Calculated properties

## cubic rock salt Al₀.₇₅Sc₀.₂₅N:O (O on 6.25% of anion sites) with compensating cation vacancies on 2.08% of cation sites, relaxed lattice parameters and positions (zero stress), one Al₃₅Sc₁₂N₄₅O₃ SQS, no configurational averaging
DFT-PBEsol results
remark: not checked against measurements
lattice parameter a: 4.168 angstrom

## bare Ru(0001) surface, reaction Hf(MeCp)2Me(OMe) → C14H19HfO* + H* (by C-H scission; Hf(MeCp)2Me(OMe) = methoxo(methyl)bis(methylcyclopentadienyl)hafnium) at a full inhibitor layer of butanal (bound by butanal → C4H7O* + ½ H2; 3.8 per nm²), 1.57 nm² supercell
rev-vdW-DF2//r2SCAN+rVV10 results
remark: not checked against measurements; a product has no bond to the surface, and might desorb; the inhibitors move aside, over an unknown barrier
ΔEr for forming the adsorbed products from the non-interacting reactants: 0.75 eV

## alpha-aluminum(III) oxide, substitutional cadmium on the aluminum site, M_tot = 1 μ_B at q = 0, M_tot = 0 μ_B at q = -1
DD-r2SCAN results
remark: such barriers missed their lab check, and real ones can be far lower
non-radiative hole-capture barrier by Marcus theory, starting from charge state -1: 0.16 eV

## Ni-substituting Al at the [001] symmetric tilt Σ5 (210) grain boundary in CsCl-type NiAl, substituting on the most compressed Ni site, one antisite atom per 0.73 nm²
DFT-r2SCAN results
remark: not checked against measurements
energy change on moving the solute from a substitutional site in bulk NiAl to the segregation site: -0.86 eV

## entrance-channel complex for gas-phase formation of MoO(SiF₃)F₃ from MoOF₄ and SiF₂ by insertion, spin-zero state
PW6B95-D3(BJ)//ωB97X-D3(BJ) results
remark: not checked against measurements
relative enthalpy at 298 K (vs. separated reactants): -34.0 kJ/mol

## Cl atom loss from gaseous SF₄Cl to form SF₄
CCSD(T)//ωB97X-D3(BJ) results
remark: not checked against measurements
BDE at 0 K: 0.11 eV

## gas-phase protolysis Ru(EtCp)2 + CH3OH → Ru(CH3O)(EtCp) + EtCpH, EtCpH: 1-ethylcyclopentadiene
ωB97X-D3(BJ) results
entropy of reaction at 298 K and 1 bar: 48.2 J/(mol K)
reaction zero-point energy change ΔE_ZPE: -4.3 kJ/mol

## monoclinic (P21/c) HfO2, clamped to the polar phase's (001) plane at +1% biaxial strain, in its own lowest orientation
DFT-PBEsol results
remark: not checked against measurements
orientationally averaged static dielectric constant, clamped cell: 18.9
out-of-plane static dielectric constant (constant strain, long axis parallel to the film normal, twofold axis perpendicular to it): 15.5
mean optical dielectric constant: 4.98
smallest principal value of εr^S (static): 15.3
intermediate principal static dielectric constant at constant strain: 20.3
highest principal component of the static clamped-strain permittivity: 21.2

## AsO + O⁺ + 2e⁻ channel in the electron ionization of gas-phase AsO₂
ωB97M-V//ωB97X-D3(BJ) results
remark: not checked against measurements
thermochemical threshold at 0 K: 17.30 eV

## interstitial F in amorphous In-Zn-O with an In/Zn atomic ratio of 1/1, site where it relaxes to a fluoride ion in the -1 charge state, d(F–Zn) = 2.06 Å, d(F–In) = 2.40, 2.46 Å, EF = EC, μ_F = ½E(F₂)
DD-PBE0 results
remark: a learned potential made the glass; not checked against measurements; one site in one model
ΔEf (charge -1): -3.09 eV

## amorphous In-Ga-Zn oxide (In:Ga:Zn = 4:2:3), O atom (bonded to 3 In and 1 Zn; 2.63 Å from the defect) at interstitial H (charge -1; as H on metal; nearest metals In at 1.9 Å, In at 1.9 Å, Ga at 2.8 Å, Ga at 2.9 Å and In at 3.2 Å)
LAK on r2SCAN geometries results
remark: such values missed their lab check; a learned potential made the glass; usually not the lowest form at this charge
¹⁷O C_Q: -1.62 MHz

## amorphous In-Ga-Zn-O (In:Ga:Zn = 1:4:1), O atom (bonded to 3 Ga; 3.58 Å from the defect) at an O vacancy holding two H (charge 0; as two H on metals; the missing O was bonded to 3 Ga; nearest metals Ga at 1.8 Å, Ga at 2.0 Å, Ga at 2.4 Å, Ga at 2.8 Å and Zn at 3.2 Å)
LAK on r2SCAN geometries results
remark: such values missed their lab check; a learned potential made the glass
¹⁷O C_Q: 5.11 MHz